Calculated properties

rVV10 run on W2MoVTe8 (Imm2), neutral Te interstitial, 24-atom cell, from the pure elements finished: defect formation energy = 2.76 eV
DFT-PBEsol run on Tl2PbHfSe4 (C2/c, monoclinic), Hf(i)⁰, pure-element reservoirs, 32-atom supercell finished: defect formation energy = 2.21 eV